Calculated properties

HSE06 (partly with r²SCAN force constants) + T-matrix and Boltzmann transport gives Pd$_\text{Si}$ in zinc blende SiC (1E20 defects/cc, defect charge +2, free-carrier scattering off) (remark: the same calculation in r2SCAN missed its lab check on dopants that give free carriers; the defect's scattering is probably a little low; may not be converged in the phonon mesh; from a small supercell, whose images affect the defect strongly) a lattice thermal conductivity at 300 K with defect scattering from force-constant changes only of 322 W/m·K. r²SCAN+rVV10 predicts that the reaction [C2H5S]* + Ru(tmm)(CO)3 → [C2H5S]Ru(tmm)(CO)2* + CO (Ru(tmm)(CO)3 = tricarbonyl(trimethylenemethane)ruthenium) at a full inhibitor layer of ethanethiol (bound by EtSH → C2H5S* + ½ H2; 5.0 per nm²), less one molecule per cell, on bare TiN(100) slab (in-plane cell area 1.78 nm²) (remark: not checked against measurements; the separated products may be too high) has an overall energy change of reaction from isolated reactants to isolated products of 0.45 eV. harmonic transition-state theory on rev-vdW-DF2 gives the reaction Al(CH3CH(CH2)CH3)3* → Al(CH3CH(CH2)CH3)2* + CH3CH(CH2)CH3* on Al-terminated θ-CuAl2(001) precovered with 1.6 CH3CH(CH2)CH3 per nm² (slab cell with a surface area of 1.83 nm²) (remark: this method missed its lab check on clean surfaces' barriers; the layer rearranges into a lower form than its reference; an adsorbed state may be short-lived; it may split as it lands; counts from the reactant's rearranged layer; the top may be too high, as its layer is in a higher form than the reactant's; no saddle, as the path falls straight to the products; may be too fast, as any rise to the separated fragments isn't counted) a decadic logarithm of the forward rate coefficient in s⁻¹ at 200 °C of 9.9, a decadic logarithm of the forward rate coefficient in s⁻¹ at 300 °C of 10.3 and a decadic logarithm of the forward rate coefficient in s⁻¹ at 400 °C of 10.6. PBE0-D3(BJ)//ωB97X-D3(BJ) gives the appearance of H⁺ from gaseous AlH(SH) under electron impact (co-products: Al(SH) + 2 e⁻) (remark: not checked against measurements) a minimum energy thermochemically required for the reaction at 0 K of 15.46 eV. r²SCAN+rVV10 gives an O atom (bonded to C) of gaseous carbonyl fluoride (COF2) (in the isolated-molecule limit) an O–C bond length of 1.17 Å. RPBE ΔSCF on r²SCAN+rVV10 geometries predicts that a surface Al atom (bonded to 9 Al, and to Zr of the adsorbate; level with the adsorbate-free surface's top heavy atom; one of 2 alike) beside intact adsorbed ZrCl4 on bare Al(111) surface (adsorbate coverage of 0.91 per nm²) (remark: its lab check passed, but had no case like this) has an Al 2p3/2 core-electron binding energy (CEBE) from E$_{F}$ on a scale anchored to one measured line of 72.47 eV and an aluminum 2p3/2 core-electron binding energy shift (ΔCEBE) from the same level in the substrate of -0.17 eV. a collision-limit estimate on ωB97M(2)//PBE0-D3(BJ) predicts that the gas-phase reaction BMe2(OtBu) → BMe2 + OtBu (remark: not checked against measurements) has a log₁₀ of the upper-bound high-pressure-limit rate coefficient in s⁻¹ at 200 °C of -42.7, a log₁₀ of the upper-bound high-pressure-limit rate coefficient in s⁻¹ at 300 °C of -31.7 and a log₁₀ of the upper-bound high-pressure-limit rate coefficient in s⁻¹ at 400 °C of -24.0. LAK on r²SCAN geometries predicts that heavily Ge-doped 4H-SiC (P6_3mc) with 2.78% substitution on the Si sublattice (1.3×10²¹ cm⁻³) (dopants: neutral and periodic, site: hexagonal, neighbors: 4 C, lattice: undoped r2SCAN, site symmetry: 3m, SOC: off) (remark: not checked against measurements) has a calculated E$_{g}$ (undoped host) of 3.008 eV. r²SCAN gives wz-Al$_{0.75}$Sc$_{0.25}$N with a cation-site La concentration of 16.7% ((0001) epitaxial film, +1% biaxial strain, alloy modeled by one Al$_{28}$Sc$_{12}$La$_{8}$N$_{48}$ SQS) (remark: not checked against measurements) an a-axis lattice parameter of 3.403 Å and a lattice parameter c of 5.165 Å. r²SCAN+rVV10 predicts that a neutral Sb atom on Si's site in clean Si(001)-2×1 terminated by a monolayer of Sb (in-plane supercell area 2.36 nm²) (remark: this method missed its lab check) has an energy change on moving the atom from the ninth to the second layer of -0.20 eV, an E$_{seg}$, 9th → 3rd layer, between dimer rows (negative if favorable) of -0.04 eV, an E$_{seg}$(9→4), inter-row site, negative = favourable of -0.06 eV, a ΔE$_{seg}$ (L9 → L4, sub-dimer-row site), <0 favourable of 0.09 eV and a segregation energy from the ninth to the sixth atomic layer, negative if favourable of -0.01 eV. PBE0-D3(BJ)/SMD//B3LYP-D4 predicts that H$_{3}$PO$_{4}$-promoted Si–O hydrolysis in water of Si(CH$_{3}$)(OH)$_{2}$-OSiH$_{3}$ (a cluster model of low-k organosilicate glass) (3 additional explicit water molecules, 1 M etchant, associative mechanism) (remark: this method missed its lab check; the change with temperature is unreliable) has a log10 of the Eyring rate constant per bond (s⁻¹) at 80 °C and 1 M etchant of -2.4 and a log10 of the Eyring rate constant per bond (s⁻¹) at 160 °C and 1 M etchant of -1.3. optB88-vdW//r²SCAN+rVV10 gives RuO4 adsorbed on a full inhibitor layer of ethanol (bound by EtOH → C2H5O* + ½ H2; 4.7 per nm²), less one molecule per cell, on bare Cu(111) (1.48 nm² cell) (remark: not checked against measurements; the inhibitors move aside, over an unknown barrier) a molecular ΔE$_{ads}$ (negative for binding) of -2.98 eV. ωB97M-V//ωB97X-D3(BJ) gives the gas-phase dissociative electron attachment e⁻ + FeH2 → FeH⁻ + H (remark: not checked against measurements) a minimum energy thermochemically required for the reaction at 0 K of 2.03 eV. RPBE on r²SCAN geometries gives an extra Li atom in amorphous Ta2N (relaxed from the largest voids, mean over sites) (remark: not checked against measurements; a learned potential made the glass; the glass settled further at some sites) a solution energy referenced to bulk Li of -0.16 eV. PBEsol (partly with r²SCAN force constants) + T-matrix and Boltzmann transport gives Fe on B's site in cubic BAs (F-43m) (charge +1, no free-carrier scattering) (remark: the same calculation in r2SCAN missed its lab check on dopants that give free carriers; from a small supercell, whose images affect the defect strongly) a critical defect concentration for a 10% drop in κ$_{L}$ at 300 K of 6.3e+17 cm⁻³ and a critical defect concentration for a 50% drop in κ$_{L}$ at 300 K of 7e+18 cm⁻³. HSE06 on r²SCAN geometries gives an O atom (bonded to 1 Ga and 2 Zn; 2.55 Å from the defect) at interstitial H (charge -1; as H on metal; nearest metals Zn at 1.6 Å, Zn at 2.0 Å, Zn at 2.6 Å, Ga at 3.1 Å and Ga at 3.2 Å) in amorphous InGaZnO4 of low density (5.53 g/cm³) (remark: such values missed their lab check; a learned potential made the glass; usually not the lowest form at this charge) an electric quadrupole coupling constant C_Q of the O-17 nucleus of 3.10 MHz. rev-vdW-DF2//r²SCAN+rVV10 gives the reaction Hf(hfac)3* + F* + Hhfac(g) → Hf(hfac)4* + HF(g) at a top Hf atom (originally bonded to 6 F) on amorphous form of HfOF$_{2}$ (1.39 nm² slab cell) (remark: not checked against measurements; a state may be metastable; crowded by its periodic images; one site of one small amorphous model) a reaction energy of the ligand uptake step of 0.46 eV. PBEsol predicts that the band of the bend of OH bonded to Si (mixed with the Si-O stretch of OH bonded to Si; the lower in wavenumber of 2 such; one mode per cell) at the reacting site after the step Hf-O-H* + SiCl4 → Hf-O-SiCl3* + HCl (earlier: HfCl4 binds at O-H and loses Cl as HCl, then H2O replaces the grafted group's Cl with OH, releasing HCl (three times)) on hydroxylated α-cristobalite SiO$_{2}$(101) (single silanols, 4.9 OH/nm²) (1.6 nm² per periodic cell) (remark: such values missed their lab check in r2SCAN+rVV10; the product may have lower forms) has a harmonic vibrational wavenumber ν̃ of 930 cm^-1. r²SCAN+rVV10 gives a C atom (in C13H17HfO; bonded to H and 2 C; one of 3 alike) of the adsorbed product of the step O-H* + Hf(MeCp)2Me(OMe) → O-Hf(MeCp)2(OMe)* + CH4 on hydroxylated α-Al$_{2}$O$_{3}$(0001) (15.3 bridging OH/nm²) (adsorbate coverage of 0.73 per nm²) (remark: the product may have lower forms) a C–H bond length of 1.08 Å, a shortest C-C bond distance of 1.38 Å, a C-C bond length (max) of 1.42 Å and a height z (z = 0 at the top heavy atom of the adsorbate-free surface) of 4.0 Å. r²SCAN+rVV10 predicts that the etch step *AlF + *N + HF(g) + H2O(g) → *AlF-F + *N-H + H2O(g) (HF splitting its H-F bond over AlF and N, with H2O as the proton's relay) on AlN(0001), with three F for every four top Al atoms (initial bonds (Å) of one N at the site: Al 1.91, Al 1.93, Al 1.94, Al 1.95, cell area (nm²): 1.00) (remark: not checked against measurements; the polar slab has an unscreened field) has an energy change on co-adsorbing the two unreacted molecules (negative means bound) of -3.99 eV. r²SCAN ΔSCF on r²SCAN+rVV10 geometries predicts that a C atom (in CHOS; bonded to H, O and S) of reacted COS (turned into CHOS (with H from the slab, on Ru)) on Ru(0001) with 1 ML of H in fcc sites (adsorbate coverage of 0.99 per nm²) (remark: its lab check passed, but had no case like this; other products may be lower) has a C 1s core-electron binding energy (CEBE) from E$_{F}$ on a scale anchored to one measured line of 286.13 eV. scalar-relativistic MP2 predicts that a single gas-phase pair of neutral Li and Ba atoms (lowest electronic state found, relative to the separated-atom limit) (remark: not checked against measurements) has an energy relative to the separated atoms at R = 0.9 Å of 68.57 eV, an energy relative to the separated atoms at R = 1 Å of 48.38 eV, an energy relative to the separated atoms at R = 1.1 Å of 34.69 eV, an energy relative to the separated atoms at R = 1.2 Å of 24.99 eV, an energy relative to the separated atoms at R = 1.3 Å of 18.02 eV and an energy relative to the separated atoms at R = 1.4 Å of 13.05 eV. r²SCAN+rVV10 gives the reaction Si-N + H2O → Si-OH + H-N of one molecule with one Si-N bond in hydrogenated amorphous silicon carbonitride (a-SiCN:H, 39 at.% H, Si$_{36}$N$_{22}$C$_{28}$H$_{54}$ cell) (single representative site, Si-N length 1.72 Å, attacked Si coordination 3 N + 1 C, leaving N coordination 1 H + 2 Si, angles at N of 118 and 128 deg to the bond) (remark: this method missed its lab check on reaction energies; the glass is a bond-switching model) a reaction energy relative to the gas-phase molecule and the pristine glass (negative = exothermic) of 0.42 eV. RPBE gives the •Ge≡O3 defect near the GeO$_{2}$/Ge(001) interface (3.7 Å into the amorphous GeO2 from interface 2, total charge 0, reaction: Ge-H + HF → Ge-F + H2) (remark: one path at one site in one model; not checked against measurements) an E$_{IS}$ − [E(neutral passivated site) + E(HF, gas)] of 0.15 eV, an energy at the top of the reaction barrier, taking the isolated uncharged passivated site plus HF in vacuum as zero of 1.92 eV, a final-state energy relative to the isolated neutral passivated site and gas-phase HF of 0.02 eV and a total-energy change from separated reactants to separated products of -0.06 eV.